Calculated properties

Within DFT-LDA, the neutral P self-interstitial (P_i) in 2H-AlP (36-atom cell, Al-rich) (remark: doubtful: it includes the strain energy of another functional's geometry) is found to have a formation energy E_f of 4.10 eV.
The (110) surface of rock-salt ZnO [Fm-3m] (15.1 Å film) was studied in SCAN (remark: doubtful: it includes the strain energy of another functional's geometry), where its surface energy σ equals 1.79 J m-2.
A (110)-oriented surface of zinc-blende BP [F-43m] (8.0 Å film) was studied in GGA-PBEsol, where its surface energy σ equals 2.20 J m-2.
The (010) surface of SrPb [Cmcm] (18.6 Å film) was studied in r²SCAN (remark: doubtful: it includes the strain energy of another functional's geometry), where its surface energy σ equals 0.36 J m-2.
A (110)-oriented surface of AlCuCoTi [P4mm] (6.0 Å film) was studied in GGA-PBEsol, where its surface energy σ equals 1.86 J m-2.
A neutral P-site vacancy (V_P) (site 2 of 4) in Al2GaP2As [P1] (24-atom cell, from the pure elements) was studied in r²SCAN (remark: doubtful: it includes the strain energy of another functional's geometry), where its formation energy E_f equals 4.26 eV.
Mo substituting for Ta in Ta2VC3 [C2/m] (1 in 10) was studied in GGA-PBEsol, where its substitution energy E_sub equals 1.34 eV.
A neutral F interstitial defect (F_i) in TiMg2GeO6 [R3] (40-atom cell, from the pure elements) was studied in SevenNet-l3i5 (machine-learned potential), where its formation energy E_f equals 0.48 eV.